I3 Ni3 Sb1 in Pm by r2SCAN meta-GGA -> crystallographic density Dx 6.316 g/cc, mean nearest-neighbour distance 2.454 angstrom, cell length a 6.497 angstrom, unit-cell parameter b 4.034 angstrom, unit cell dimension c 6.861 angstrom, β angle of the conventional unit cell 97.21 deg
rubidium thallium mercury antimonide (RbTlHg2Sb2) in P-3m1 by DFT (PBEsol) -> crystallographic density Dx 7.828 g/cc, mean nearest-neighbour distance 3.097 angstrom, cell length a 4.842 angstrom, unit cell dimension c 9.763 angstrom, average nearest-neighbor distance at the 12-coordinate Rb site 3.887 angstrom
niobium sulfide (Nb2S5) in Pnma by DFT (PBEsol) -> crystallographic density Dx 3.457 g/cc, mean nearest-neighbour distance 2.281 angstrom, cell length a 12.10 angstrom, unit-cell parameter b 4.587 angstrom, unit cell dimension c 11.98 angstrom, mean first-shell distance at the S site 2.403 angstrom
CaCoNiSi2 in P42/mmc by r2SCAN meta-GGA -> crystallographic density Dx 4.768 g/cc, mean nearest-neighbour distance 2.427 angstrom
barium palladium oxide (Ba6Pd5O15) in R32 by r2SCAN meta-GGA -> crystallographic density Dx 6.656 g/cc, mean nearest-neighbour distance 2.148 angstrom, cell length a 9.974 angstrom, unit cell dimension c 13.87 angstrom, average nearest-neighbor distance at the 6-coordinate Pd site 2.079 angstrom
rubidium osmium sulfide (Rb3OsS4) in I4/mmm by DFT (PBEsol) -> crystallographic density Dx 4.233 g/cc, mean nearest-neighbour distance 2.656 angstrom, cell length a 7.818 angstrom, unit cell dimension c 7.379 angstrom, mean first-shell distance at the S site 2.249 angstrom
S1 Te1 Ti1 in I2_12_12_1 by r2SCAN meta-GGA -> crystallographic density Dx 3.591 g/cc, mean nearest-neighbour distance 2.389 angstrom, cell length a 5.860 angstrom, unit-cell parameter b 6.121 angstrom, unit cell dimension c 10.70 angstrom, average nearest-neighbor distance at the 2-coordinate Ti site 2.275 angstrom
Cu2 S2 Se1 Si1 in Cc by DFT (PBEsol) -> crystallographic density Dx 4.585 g/cc, mean nearest-neighbour distance 2.199 angstrom, cell length a 6.399 angstrom, unit-cell parameter b 11.20 angstrom, unit cell dimension c 6.350 angstrom, β angle of the conventional unit cell 108.3 deg
BaRh3Cd2 intermetallic in P6/mmm by r2SCAN meta-GGA -> crystallographic density Dx 9.057 g/cc, mean nearest-neighbour distance 2.819 angstrom, cell length a 5.736 angstrom, unit cell dimension c 4.317 angstrom, average nearest-neighbor distance at the 6-coordinate Cd site 2.721 angstrom
O12 Ru7 Si2 in C2/c by r2SCAN meta-GGA -> crystallographic density Dx 7.179 g/cc, mean nearest-neighbour distance 1.834 angstrom, cell length a 8.867 angstrom, unit-cell parameter b 8.111 angstrom, unit cell dimension c 12.66 angstrom, β angle of the conventional unit cell 103.8 deg
NbWMn2 intermetallic in P4/mmm, ordered, space group P4/mmm, 33% unlike pairs by r2SCAN meta-GGA -> crystallographic density Dx 11.73 g/cc, mean nearest-neighbour distance 2.596 angstrom
Ca2MgAg4In3 intermetallic in P-4m2 by r2SCAN meta-GGA -> crystallographic density Dx 6.178 g/cc, mean nearest-neighbour distance 2.878 angstrom, cell length a 4.340 angstrom, unit cell dimension c 12.56 angstrom, mean first-shell distance at the In site 2.792 angstrom
gallium telluride (Ga2Te5) in C2/m by DFT (PBEsol) -> crystallographic density Dx 6.309 g/cc, mean nearest-neighbour distance 2.814 angstrom, cell length a 11.04 angstrom, unit-cell parameter b 7.894 angstrom, unit cell dimension c 4.898 angstrom, β angle of the conventional unit cell 106.6 deg [expt.: Ga2Te5 (tetragonal, I4/m): density = 5.85 g/cm³ (single crystal, directly measured density)]
molybdenum sulfide (MoS2) in C2/m by r2SCAN+rVV10 -> crystallographic density Dx 4.905 g/cc, mean nearest-neighbour distance 2.407 angstrom, cell length a 12.78 angstrom, unit-cell parameter b 3.223 angstrom, unit cell dimension c 5.719 angstrom, β angle of the conventional unit cell 113.1 deg [expt.: MoS2 (hexagonal, P63/mmc): density = 5060 kg/m³ (298 K)]
Ga6 S2 Se3 in R-3m by r2SCAN meta-GGA -> crystallographic density Dx 5.231 g/cc, mean nearest-neighbour distance 2.613 angstrom, cell length a 3.762 angstrom, unit cell dimension c 55.90 angstrom, mean first-shell distance at the Ga site 2.761 angstrom
europium gold phosphide (EuAuP) in I-4m2 by DFT (PBEsol) -> crystallographic density Dx 9.882 g/cc, mean nearest-neighbour distance 2.622 angstrom, cell length a 4.154 angstrom, unit cell dimension c 14.80 angstrom, average nearest-neighbor distance at the 12-coordinate Eu site 3.200 angstrom
Pd4In3Sn3 in Pm by r2SCAN meta-GGA -> crystallographic density Dx 9.117 g/cc, mean nearest-neighbour distance 2.747 angstrom, cell length a 5.578 angstrom, unit-cell parameter b 9.185 angstrom, unit cell dimension c 8.008 angstrom, β angle of the conventional unit cell 90.25 deg
Ni4 O4 S1 Te3 in I4mm, antiferromagnetic order between adjacent (110) planes by DFT (PBEsol) -> crystallographic density Dx 6.056 g/cc, mean nearest-neighbour distance 2.085 angstrom
Ta2NbW2V4 intermetallic in C2/m by r2SCAN meta-GGA -> crystallographic density Dx 12.20 g/cc, mean nearest-neighbour distance 2.654 angstrom, cell length a 13.41 angstrom, unit-cell parameter b 3.138 angstrom, unit cell dimension c 6.998 angstrom, β angle of the conventional unit cell 108.4 deg
CaZn3O4 in Cm, P1 order with 46% unlike pairs by DFT (PBEsol) -> crystallographic density Dx 4.797 g/cc, mean nearest-neighbour distance 1.998 angstrom, cell length a 10.56 angstrom, unit-cell parameter b 6.734 angstrom, unit cell dimension c 7.845 angstrom, β angle of the conventional unit cell 131.9 deg
Ra1 S1 Sr1 Te1 in P2/m, ordered, space group Pm, 67% unlike pairs by HSE06 hybrid DFT -> crystallographic density Dx 5.286 g/cc, mean nearest-neighbour distance 3.275 angstrom
Ba2SnAl intermetallic in R3m by r2SCAN meta-GGA -> crystallographic density Dx 3.986 g/cc, mean nearest-neighbour distance 3.108 angstrom, cell length a 4.629 angstrom, unit cell dimension c 28.31 angstrom, average nearest-neighbor distance at the 3-coordinate Sn site 2.775 angstrom
Mn2W3Sn in Cmmm by r2SCAN meta-GGA -> crystallographic density Dx 13.48 g/cc, mean nearest-neighbour distance 2.705 angstrom, cell length a 4.305 angstrom, unit-cell parameter b 10.02 angstrom, unit cell dimension c 4.455 angstrom, average nearest-neighbor distance at the 14-coordinate Mn site 2.932 angstrom
In5AlP5As in P3m1 by r2SCAN meta-GGA -> crystallographic density Dx 4.557 g/cc, mean nearest-neighbour distance 2.515 angstrom, cell length a 4.136 angstrom, unit cell dimension c 20.44 angstrom, average nearest-neighbor distance at the 4-coordinate In site 2.558 angstrom